Simulation summary

With DFT (r2SCAN), we obtain for the neutral V(F) defect in MgRhF₆ in No. 148 (F-rich limit) a formation energy before geometry optimization of 3.66 eV and a total moment difference (final − initial) of -1 μB.

With r²SCAN+rVV10, we obtain for BiSb₂ in No. 8 an electrostatic potential step across the monolayer of 0.43 eV, a layer thickness z_max − z_min from atomic coordinates of 1.69 Å, a d_interlayer (bulk) of 3.87 Å and a distance of closest approach between atoms of different layers of 3.41 Å.

Calculations on the (001) surface plane of C₁₄H₁₄Cl₂N₄Pb in No. 13 (H termination above C, NH, C (out of CCl), 2 H, CH, C, H, C, H, CN, C, C, CN, H, C, H, C, CH, 2 H, CCl, NH, C, H, Pb, H, C, NH, CCl and 2 H, from the bulk band edges) with r²SCAN+rVV10 yield a CBM depth below vacuum of 3.88 eV.

With HSE06 on a learned potential's paths, we obtain for Ag migration by the vacancy mechanism in AgZnGaSe3 in Cm (charge: 1, path: the easiest) a migration barrier of 0.65 eV.